Simulation summary

## monoclinic GaIn5Sb6 (P2, No. 3), neutral vacancy on the In sublattice (site 3 of 3), 24-atom cell, μ_i = μ_i(pure element)
HSE06 results
remark: doubtful: it includes the strain energy of another functional's geometry
defect formation enthalpy ΔH_f: 3.14 eV

## SrYAgSe3 (C2/m), neutral Ag vacancy, 36-atom cell, from the pure elements
LDA results
remark: doubtful: it includes the strain energy of another functional's geometry
defect formation enthalpy ΔH_f: 0.70 eV

## tetragonal ordered CdSe0.5Te0.5 (P-4m2, No. 115), neutral Se-on-Te antisite defect, 32-atom cell, μ_i = μ_i(pure element)
r2SCAN results
defect formation enthalpy ΔH_f: -0.39 eV

## CsNaSe (P4/nmm), neutral H interstitial, 24-atom cell, from the pure elements
PBEsol results
defect formation enthalpy ΔH_f: 1.62 eV

## orthorhombic Cu3Mg2Pd3 (Pmmm, No. 47), neutral Mg-on-Cu antisite defect (next to 4 Cu, 4 Mg and 4 Pd), 32-atom cell, μ_i = μ_i(pure element)
r2SCAN+D3(BJ)-ATM results
defect formation enthalpy ΔH_f: -0.25 eV

## trigonal ordered Hf0.5Zr0.5Sb0.5As0.5 (P-3m1, No. 164), neutral Sb interstitial, 32-atom cell, μ_i = μ_i(pure element)
optB88-vdW results
remark: doubtful: it includes the strain energy of another functional's geometry
defect formation enthalpy ΔH_f: 5.27 eV

## trigonal IrMg3Y3Zn2 (P31m, No. 157), neutral interstitial C, 27-atom cell, μ_i = μ_i(pure element)
HSE06 results
remark: doubtful: it includes the strain energy of another functional's geometry
defect formation enthalpy ΔH_f: 0.35 eV

## trigonal GaSn2Ti6 (P31m, No. 157), neutral Sn-on-Ti antisite defect (11-fold site), 27-atom cell, μ_i = μ_i(pure element)
HSE06 results
remark: doubtful: it includes the strain energy of another functional's geometry
defect formation enthalpy ΔH_f: 1.67 eV

## cubic Ba2O6SnZr (Fm-3m, No. 225), neutral interstitial Li, 40-atom cell, μ_i = μ_i(pure element)
LDA results
remark: doubtful: it includes the strain energy of another functional's geometry
defect formation enthalpy ΔH_f: 2.10 eV

## monoclinic ordered Mg0.5Zn0.5O (P2/m, No. 10), neutral interstitial F, 32-atom cell, μ_i = μ_i(pure element)
SevenNet-l3i5+D3(BJ) (machine-learned potential) results
defect formation enthalpy ΔH_f: 1.72 eV

## tetragonal AlAu2Y3 (P4/mmm, No. 123), neutral interstitial B, 24-atom cell, μ_i = μ_i(pure element)
PBEsol results
defect formation enthalpy ΔH_f: 0.76 eV

## tetragonal Al6CoNi2Ru3 (I4/mmm, No. 139), neutral Co-on-Ru antisite defect (site 2 of 2), 24-atom cell, μ_i = μ_i(pure element)
PBEsol results
defect formation enthalpy ΔH_f: 0.30 eV